First-principles data

Within r2SCAN+rVV10, initially bare α-Al2O3(1-102), after replacing 0.8 O per nm² by 2 Cl each (1.22 nm² cell) is found to have a highest occupied level of the slab's upper half (relative to vacuum) of -6.98 eV and a lowest unoccupied level of the slab's upper half (relative to vacuum) of -2.33 eV. The reaction SnCl2(g) → SnCl2* (addition to dangling bonds; the Sn atom bridges the two sites) at the two atoms of one dimer (bare Ge and bare Ge) on otherwise H-terminated Ge(001)-(2×1) (A = 2.56 nm² per surface cell) was studied in rev-vdW-DF2//r2SCAN+rVV10 (remark: not checked against measurements), where its reaction energy (from the separated reactants to the product) equals -0.84 eV.